Computed values

Q: What does DFT-HSE06 give for a silicon–carbon divacancy in 4H-SiC (ground-state structure at each charge state q) (remark: the spin is unsure; its two charges lie on unlike sites or axes; not checked against measurements)?
A: The Fermi level above EV at which the stable charge state changes between +1 and 0, for a hydrostatic volume change of -1.5% is 1.067 eV, the Fermi level above EV at which the stable charge state changes between +1 and 0, for a hydrostatic volume change of +1.5% is 1.149 eV, the (+1/0) charge transition level above the VBM at -2% biaxial strain in the (001) plane is 1.216 eV, the (+1/0) charge transition level above the VBM at +2% biaxial strain in the (001) plane is 0.947 eV, the thermodynamic transition level (+1/0) relative to the valence band maximum, uniaxial stress along [100] giving -1% strain, energetically preferred orientation is 1.023 eV and the thermodynamic transition level (+1/0) relative to the valence band maximum, uniaxial stress along [100] giving +1% strain, energetically preferred orientation is 1.049 eV.

Q: What does DFT-HSE06 give for C on O's site next to Ga on In's site in bixbyite In2O3 (Ia-3) (in its lowest form at each charge) (remark: the supercell may bias an open shell's anisotropy; not checked against measurements)?
A: The Fermi level above EV at which the stable charge state changes between +3 and +2, for a hydrostatic volume change of -1.5% is 2.197 eV, the Fermi level above EV at which the stable charge state changes between +3 and +2, for a hydrostatic volume change of +1.5% is 2.298 eV, the defect level (+3/+2) above Ev with -2% biaxial strain in the (001) plane, in the energetically preferred orientation is 2.090 eV, the defect level (+3/+2) above Ev with +2% biaxial strain in the (001) plane, in the energetically preferred orientation is 2.287 eV, the thermodynamic transition level (+3/+2) relative to the valence band maximum, uniaxial stress along [110] giving -1% strain, energetically preferred orientation is 2.220 eV and the thermodynamic transition level (+3/+2) relative to the valence band maximum, uniaxial stress along [110] giving +1% strain, energetically preferred orientation is 2.251 eV.

Task: estimate the DFT-HSE06 result for a complex of substitutional Sn and substitutional S in Si-I (ground-state structure at each charge state q).
Answer: Fermi level above EV at which the stable charge state changes between +1 and 0, for a hydrostatic volume change of -1.5% 0.930 eV, Fermi level above EV at which the stable charge state changes between +1 and 0, for a hydrostatic volume change of +1.5% 0.955 eV, defect level (+1/0) above Ev with -2% biaxial strain in the (001) plane, in the energetically preferred orientation 0.789 eV, defect level (+1/0) above Ev with +2% biaxial strain in the (001) plane, in the energetically preferred orientation 0.757 eV, thermodynamic transition level (+1/0) relative to the valence band maximum, uniaxial stress along [110] giving -1% strain, energetically preferred orientation 0.855 eV and thermodynamic transition level (+1/0) relative to the valence band maximum, uniaxial stress along [110] giving +1% strain, energetically preferred orientation 0.894 eV

Q: What does DFT-HSE06 give for a complex of substitutional Sc on the Ga site and substitutional F on the N site in wurtzite GaN (ground-state structure at each charge state q) (remark: not checked against measurements)?
A: The Fermi level above EV at which the stable charge state changes between +2 and 0, for a hydrostatic volume change of -1.5% is 2.582 eV, the Fermi level above EV at which the stable charge state changes between +2 and 0, for a hydrostatic volume change of +1.5% is 2.605 eV, the (+2/0) charge transition level above the VBM at -2% biaxial strain in the (001) plane is 2.365 eV, the thermodynamic transition level (+2/0) relative to the valence band maximum, uniaxial stress along [100] giving -1% strain, energetically preferred orientation is 2.512 eV and the thermodynamic transition level (+2/0) relative to the valence band maximum, uniaxial stress along [100] giving +1% strain, energetically preferred orientation is 2.584 eV.

Q: What does DFT-HSE06 give for a complex of substitutional S on the O site and substitutional Ga on the Si site in quartz (SiO₂) (P3₂21) (ground-state structure at each charge state q) (remark: the supercell may bias an open shell's anisotropy; not checked against measurements)?
A: The Fermi level above EV at which the stable charge state changes between 0 and -1, for a hydrostatic volume change of -1.5% is 2.826 eV, the Fermi level above EV at which the stable charge state changes between 0 and -1, for a hydrostatic volume change of +1.5% is 2.773 eV, the (0/-1) charge transition level above the VBM at -2% biaxial strain in the (001) plane is 2.868 eV, the (0/-1) charge transition level above the VBM at +2% biaxial strain in the (001) plane is 2.713 eV, the thermodynamic transition level (0/-1) relative to the valence band maximum, uniaxial stress along [100] giving -1% strain, energetically preferred orientation is 2.824 eV and the thermodynamic transition level (0/-1) relative to the valence band maximum, uniaxial stress along [100] giving +1% strain, energetically preferred orientation is 2.776 eV.

Q: What does DFT-HSE06 give for a complex of substitutional W on the Hf site and substitutional Sr on the Hf site in HfZrO₄ (Pc) (ordered alloy, lowest-energy configuration for each charge state) (remark: the supercell may bias an open shell's anisotropy; its two charges lie on unlike sites or axes; not checked against measurements)?
A: The Fermi level above EV at which the stable charge state changes between -1 and -2, for a hydrostatic volume change of -1.5% is 3.987 eV, the Fermi level above EV at which the stable charge state changes between -1 and -2, for a hydrostatic volume change of +1.5% is 3.889 eV, the (-1/-2) charge transition level above the VBM at -2% biaxial strain in the (001) plane is 4.028 eV, the (-1/-2) charge transition level above the VBM at -1% strain under uniaxial stress along [100] is 3.926 eV and the (-1/-2) charge transition level above the VBM at +1% strain under uniaxial stress along [100] is 3.937 eV.

Q: What does DFT-HSE06 give for a complex of substitutional N and substitutional Be in cubic diamond (C) (ground-state structure at each charge state q)?
A: The Fermi level above EV at which the stable charge state changes between 0 and -1, for a hydrostatic volume change of -1.5% is 1.236 eV, the Fermi level above EV at which the stable charge state changes between 0 and -1, for a hydrostatic volume change of +1.5% is 1.255 eV, the defect level (0/-1) above Ev with -2% biaxial strain in the (001) plane, in the energetically preferred orientation is 1.199 eV, the defect level (0/-1) above Ev with +2% biaxial strain in the (001) plane, in the energetically preferred orientation is 1.110 eV, the thermodynamic transition level (0/-1) relative to the valence band maximum, uniaxial stress along [110] giving -1% strain, energetically preferred orientation is 1.240 eV and the thermodynamic transition level (0/-1) relative to the valence band maximum, uniaxial stress along [110] giving +1% strain, energetically preferred orientation is 1.219 eV.

Task: estimate the DFT-HSE06 result for a S-vacancy complex in diamond-cubic Ge (ground-state structure at each charge state q) (remark: the spin is unsure).
Answer: Fermi level above EV at which the stable charge state changes between 0 and -1, for a hydrostatic volume change of -1.5% 0.301 eV, Fermi level above EV at which the stable charge state changes between 0 and -1, for a hydrostatic volume change of +1.5% 0.322 eV, defect level (0/-1) above Ev with -2% biaxial strain in the (001) plane, in the energetically preferred orientation 0.107 eV, defect level (0/-1) above Ev with +2% biaxial strain in the (001) plane, in the energetically preferred orientation 0.100 eV, thermodynamic transition level (0/-1) relative to the valence band maximum, uniaxial stress along [110] giving -1% strain, energetically preferred orientation 0.196 eV and thermodynamic transition level (0/-1) relative to the valence band maximum, uniaxial stress along [110] giving +1% strain, energetically preferred orientation 0.273 eV

Q: What does DFT-HSE06 give for a complex of substitutional Zr on the La site and substitutional N on the O site in hexagonal La₂O₃ (ground-state structure at each charge state q) (remark: its two charges lie on unlike sites or axes; not checked against measurements)?
A: The Fermi level above EV at which the stable charge state changes between 0 and -2, for a hydrostatic volume change of -1.5% is 4.953 eV, the Fermi level above EV at which the stable charge state changes between 0 and -2, for a hydrostatic volume change of +1.5% is 4.902 eV, the (0/-2) charge transition level above the VBM at -2% biaxial strain in the (001) plane is 4.993 eV, the thermodynamic transition level (0/-2) relative to the valence band maximum, uniaxial stress along [100] giving -1% strain, energetically preferred orientation is 4.889 eV and the thermodynamic transition level (0/-2) relative to the valence band maximum, uniaxial stress along [100] giving +1% strain, energetically preferred orientation is 4.869 eV.

Q: What does DFT-HSE06 give for substitutional Ni on the Al site in rhombohedral perovskite LaAlO₃ (ground-state structure at each charge state q) (remark: rough, as the host's stress is far from linear; the supercell may bias an open shell's anisotropy; not checked against measurements)?
A: The Fermi level above EV at which the stable charge state changes between +1 and 0, for a hydrostatic volume change of -1.5% is 1.324 eV, the Fermi level above EV at which the stable charge state changes between +1 and 0, for a hydrostatic volume change of +1.5% is 1.213 eV, the (+1/0) charge transition level above the VBM at +2% biaxial strain in the (001) plane is 1.069 eV, the thermodynamic transition level (+1/0) relative to the valence band maximum, uniaxial stress along [100] giving -1% strain, energetically preferred orientation is 1.169 eV and the thermodynamic transition level (+1/0) relative to the valence band maximum, uniaxial stress along [100] giving +1% strain, energetically preferred orientation is 1.204 eV.